Calculated properties

## reactant complex of the gas-phase protolysis Nb((CH3)3CN)(N(CH3)2)3 + CH3CH(CH3)OH → Nb(CH3CH(CH3)O)((CH3)3CN)(N(CH3)2)2 + HN(CH3)2, calculated as a singlet
ωB97X-D3(BJ) results
interatomic distance R(Nb-N) for the bond cleaved during the reaction: 2.01 Å
Nb-N MBO (bond broken on reaction): 0.78
interatomic distance R(H-O) for the bond cleaved during the reaction: 0.97 Å
H-O MBO (bond broken on reaction): 0.93
d(Nb–O) for the bond formed by the reaction: 3.93 Å
Mayer bond order for the niobium–oxygen bond established in the course of the reaction: 0.03

## the reactant complex of the gas-phase ligand exchange Nb(N(CH3)2)5 + AlH(CH3)2 → NbH(N(CH3)2)4 + Al(N(CH3)2)(CH3)2, singlet
ωB97X-D3(BJ) results
interatomic distance R(Nb-N) for the bond cleaved during the reaction: 2.33 Å
Nb-N MBO (bond broken on reaction): 0.40
interatomic distance R(Al-H) for the bond cleaved during the reaction: 1.61 Å
Al-H MBO (bond broken on reaction): 0.94
d(Nb–H) for the bond formed by the reaction: 3.79 Å
Mayer bond order for the niobium–hydrogen bond established in the course of the reaction: 0.00